DFT results

formula & system & method & remark & segregation energy from a substitutional site in bulk Mo (negative if bound) [eV] \\
\hline
Mo Σ5 (001) twist GB (bcc) with Sn & solute swapped for a Mo atom 1.7 Å from the plane of the boundary, one per 0.99 nm² of boundary area & DFT (r2SCAN) & this method missed its lab check & -0.58 \\